{"compound": "NaAgClBr", "space_group": "R3m", "system": "+0.75% biaxial strain in the (0001) plane", "method": "DFT (PBEsol)", "minimum optical phonon frequency ω_min at the Γ point (imaginary modes negative) [1/cm]": 72.04, "⟨ε∞⟩": 3.871}
{"compound": "rhombohedral Mg1 O2 Zn1", "space_group": "R3m", "system": "under an applied pressure of 8 GPa", "method": "DFT (PBEsol)", "minimum optical phonon frequency ω_min at the Γ point (imaginary modes negative) [1/cm]": 105.9, "⟨ε∞⟩": 3.783}
{"compound": "trigonal C1 Ge1", "space_group": "P3m1", "method": "r2SCAN meta-GGA", "minimum optical phonon frequency ω_min at the Γ point (imaginary modes negative) [1/cm]": 106.2}
{"compound": "trigonal In2 Ni1 Zn1", "space_group": "P-3m1", "method": "PET-OMat-S (machine-learned potential)", "minimum optical phonon frequency ω_min at the Γ point (imaginary modes negative) [1/cm]": 94.82}
{"compound": "trigonal C2 K2 Pd1", "space_group": "P-3m1", "method": "DFT (PBEsol)", "minimum optical phonon frequency ω_min at the Γ point (imaginary modes negative) [1/cm]": 52.66}
{"compound": "monoclinic Ge2 N8 Si3 Sn1", "space_group": "Pm", "system": "+2% [001] uniaxial strain", "method": "DFT (PBE)", "minimum optical phonon frequency ω_min at the Γ point (imaginary modes negative) [1/cm]": 88.44, "⟨ε∞⟩": 5.021, "long-wavelength refractive index n∞ averaged over polarisation directions": 2.241}
{"compound": "AuSb2", "space_group": "Fm-3m", "method": "DFT (PBEsol)", "minimum optical phonon frequency ω_min at the Γ point (imaginary modes negative) [1/cm]": 86.38}
{"compound": "tetragonal Hf1 O2", "space_group": "P4_2/nmc", "system": "ε = +2% along [001], all other strain components zero", "method": "DFT (PBEsol)", "minimum optical phonon frequency ω_min at the Γ point (imaginary modes negative) [1/cm]": 73.33}
{"compound": "rhombohedral Bi1 S2 Tl1", "space_group": "R-3m", "method": "r2SCAN meta-GGA", "minimum optical phonon frequency ω_min at the Γ point (imaginary modes negative) [1/cm]": 38.92}
{"compound": "hexagonal Mo1 Se1 Te1", "space_group": "P6_3mc", "system": "under biaxial strain of +1.6% in the (0001) plane, other dimensions fixed", "method": "PBE+D3(BJ)", "minimum optical phonon frequency ω_min at the Γ point (imaginary modes negative) [1/cm]": 28.77}
{"compound": "InAlO3", "space_group": "P63/mmc", "system": "on the lattice of InGaO3", "method": "PW91", "minimum optical phonon frequency ω_min at the Γ point (imaginary modes negative) [1/cm]": 89.83}
{"compound": "monoclinic Ge3 N8 Si2 Sn1", "space_group": "Pm", "method": "DFT (PBE)", "minimum optical phonon frequency ω_min at the Γ point (imaginary modes negative) [1/cm]": 91.45}
{"compound": "Mo2SSe2Te", "space_group": "P3m1", "method": "PBE+D3(BJ)", "minimum optical phonon frequency ω_min at the Γ point (imaginary modes negative) [1/cm]": 31.66}
{"compound": "tetragonal Si9 Sn1", "space_group": "I-4", "method": "GFN1-xTB (tight binding)", "minimum optical phonon frequency ω_min at the Γ point (imaginary modes negative) [1/cm]": 98.93}
{"compound": "orthorhombic Ba1 Ca1 O1 S1", "space_group": "Cmcm", "method": "r2SCAN meta-GGA", "minimum optical phonon frequency ω_min at the Γ point (imaginary modes negative) [1/cm]": -88.81, "⟨ε∞⟩": 4.215, "long-wavelength refractive index n∞ averaged over polarisation directions": 2.053}
{"compound": "rhombohedral O3 Pb1 Ti1", "space_group": "R32", "system": "in the PbSnO3 lattice", "method": "DFT (PBE)", "minimum optical phonon frequency ω_min at the Γ point (imaginary modes negative) [1/cm]": -174.0}
{"compound": "AlCu", "space_group": "R-3m", "method": "EAM (force field)", "minimum optical phonon frequency ω_min at the Γ point (imaginary modes negative) [1/cm]": 157.9}
{"compound": "LuBiAl2O6", "space_group": "P4/mmm", "method": "DFT-LDA", "minimum optical phonon frequency ω_min at the Γ point (imaginary modes negative) [1/cm]": -145.5}
{"compound": "orthorhombic Hf1 O4 Sn1", "space_group": "Cmmm", "system": "shear strain of +3% between the [010] and [001] directions", "method": "DFT (PBEsol)", "minimum optical phonon frequency ω_min at the Γ point (imaginary modes negative) [1/cm]": 118.8}
{"compound": "3R-GaSe", "system": "under biaxial strain of +0.75% in the (0001) plane", "method": "rVV10", "minimum optical phonon frequency ω_min at the Γ point (imaginary modes negative) [1/cm]": 54.54}
{"compound": "SrC2", "space_group": "C2/c", "system": "on the lattice of CaC2", "method": "DFT (PBEsol)", "minimum optical phonon frequency ω_min at the Γ point (imaginary modes negative) [1/cm]": 77.64}
{"compound": "Ca1 H2 O2", "system": "nanosheet, +1.5% equibiaxial in-plane strain", "method": "DFT (PBEsol)", "minimum optical phonon frequency ω_min at the Γ point (imaginary modes negative) [1/cm]": 238.5}
{"compound": "AgH4InO4", "space_group": "P2/m", "method": "PBE+D3(BJ)", "minimum optical phonon frequency ω_min at the Γ point (imaginary modes negative) [1/cm]": -195.6}
{"compound": "MgCu4O5", "space_group": "R-3m", "method": "MACE-MPA-0 (machine-learned potential)", "minimum optical phonon frequency ω_min at the Γ point (imaginary modes negative) [1/cm]": -166.0}